## MgCdSTe (space group Pmm2)
CAM-B3LYP results
calculated maximum bandgap in the neighbourhood of the Fermi energy: 4.565 eV
calculated energy of the lowest unoccupied state relative to the highest occupied state: 4.565 eV

## TaMoSe2Te2 (space group P3m1), Sb substituting for Te (site 1 of 4), 1 in 12
rVV10 results
N(E) within ~0.4 eV of EF: 0.671 states/eV per atom
electron spin polarization in an energy window around EF: -0.88 %

## NaTi7Al4N4 (space group Aem2), well-separated dopants
LDA results
N(E) within ~0.4 eV of EF: 0.431 states/eV per atom

## LiAuS2(110) (space group C2/m), 12.6-Å-thick slab
PBEsol results
ionization energy: 5.36 eV

## V6GeSb (space group Pm-3), neutral vacant Ge site (Va_Ge), simulation box of 32 atoms
r2SCAN results
N(E) within ~0.4 eV of EF: 1.126 states/eV per atom

## zinc metasilicate (space group Ibam), Si-site Sn (Sn_Si), substitution level 1/12
PBEsol results
cell parameter a: 9.386 Å
b: 10.89 Å
cell parameter along the c axis: 5.503 Å
average of the 4 shortest interatomic distances from the doping site: 1.932 Å
volume change per atom: 0.467 %

## CdZn6Se7 (space group R3m), neutral Zn vacancy (site 3 of 6), 42-atom cell, from the pure elements
r2SCAN results
E_form: 3.63 eV

## UBN (space group Cmcm)
r2SCAN results
N(E) within ~0.2 eV of EF: 1.121 states/eV per atom

## lanthanum diselenide (space group C2/m), neutral vacant La site (Vac_La), in the selenium-rich limit, using a cell of 24 atoms
r²SCAN+SOC results
remark: doubtful: it includes the strain energy of another functional's geometry
E_form: 2.79 eV

## NbPt3Al2(101) (space group P4/mmm), 13.7-Å-thick slab
r2SCAN results
specific surface energy: 2.00 J/m²

## Ti3VWC5 (space group R3m)
HSE06 results
N(E) within ~0.4 eV of EF: 0.274 states/eV per atom

## MgY2AlN (space group P4/mmm), neutral Mg antisite on the Al site (Mg_Al), vs. pure elements, 40 atoms/cell
r2SCAN results
E_form: 1.27 eV

## SrRhF6 (space group R-3m), neutral H at an interstitial site (H_i), simulation box of 24 atoms
PBEsol results
N(E) within ~0.4 eV of EF: 0.604 states/eV per atom
electron spin polarization in an energy window around EF: -40.92 %
net spin magnetic moment per cell: 2 μ_B
maximum site-projected spin moment: 0.518 μ_B

## TiPt2Se3Te3 (space group P3m1), Te-site I (I_Te) (site 1 of 3), substitution level 1/12
PET-OMat-S (machine-learned potential) results
remark: doubtful: it includes the strain energy of another functional's geometry
substitution energy: 0.40 eV

## hexagonal barium titanate, O-site P (P_O) (site 1 of 2), substitution level 1/18
HSE06 results
remark: doubtful
net spin magnetic moment per cell: 0.500 μ_B
maximum site-projected spin moment: 0.256 μ_B

## LaIrAs2 (space group R-3m), (11-20) surface, 8.1 Å film
r²SCAN+SOC results
remark: doubtful
N(E) within ~0.2 eV of EF: 0.376 states/eV per atom

## Cu2HgSiS2Se2(110) (space group Fmm2), 13.9-Å-thick slab
HSE06 results
calculated minimum vertical band gap: 0.829 eV

## PbMn2Cl6(11-20) (space group P-31m), 6.4-Å-thick slab
HISS results
net magnetic moment μ: 1.11 Bohr magnetons per atom

## potassium bismuth sulfide (space group P-3m1), neutral vacant Bi site (Vac_Bi), simulation box of 36 atoms
r2SCAN results
average outward breathing displacement of the defect's nearest neighbours: 0.128 Å
largest atomic shift in the host crystal: 0.350 Å

## W2Al5 (space group P4/mbm), neutral vacant Al site (Vac_Al) (site 2 of 2), in the tungsten-rich limit, using a cell of 42 atoms
mBEEF results
remark: doubtful: it includes the strain energy of another functional's geometry
E_form: 1.90 eV

## C38-type manganese aluminum germanide, Ge-site Sb (Sb_Ge), substitution level 1/8
r²SCAN+rVV10 results
N(E) within ~0.4 eV of EF: 0.349 states/eV per atom
electron spin polarization in an energy window around EF: 24.09 %
net spin magnetic moment per cell: 20.11 μ_B
maximum site-projected spin moment: 2.939 μ_B

## Hf4AuS8 (space group F-43m), (001) surface, 10.4 Å film
MS-PBEl results
N(E) within ~0.2 eV of EF: 0.242 states/eV per atom

## ZrRhCuSi2(100) (space group I-4m2), 7.5-Å-thick slab
LDA results
E_vac − EF: 4.40 eV

## Hf3Zr2S5Se5 (space group Cm), two-dimensional structure, 1-layer slab
LDA results
directionally averaged hole effective mass (harmonic mean): 0.185 m_0

## TiCu2Al4(11-20) (space group R3m), 7.0-Å-thick slab
rev-vdW-DF2 results
calculated electronic band gap: 0.00 eV

## SrGeN2(001) (space group P21/c), 13.1-Å-thick slab
r2SCAN results
specific surface energy: 1.28 J/m²

## Ga5AlAsSb5 (space group P3m1), neutral vacant Ga site (Vac_Ga) (site 2 of 5), simulation box of 36 atoms
r2SCAN results
remark: doubtful
net spin magnetic moment per cell: 0.373 μ_B
maximum site-projected spin moment: 0.047 μ_B

## zircon-type EuCrO4
TASK results
maximum site-projected spin moment: 6.188 μ_B

## Ca2PdAu3Ga4 (space group C222), Au-site Ag (Ag_Au) (4-fold site), substitution level 1/9
SOGGA results
N(E) within ~0.4 eV of EF: 0.416 states/eV per atom

## Ti4RuNi3Si4 (space group Pm), neutral Si antisite on the Ti site (Si_Ti) (site 2 of 4), vs. pure elements, 24 atoms/cell
r²SCAN+SOC results
E_form: 2.64 eV

## Ge2BiSbSe5 (space group Cm)
PET-MAD-S 1.6 (machine-learned potential) results
volume per atom: 27.6 Å³/atom

## Ba2Ag2S2Se (space group C2/m)
rMS-RPBEl results
remark: doubtful: it includes the strain energy of another functional's geometry
E_f: -1.19 eV/atom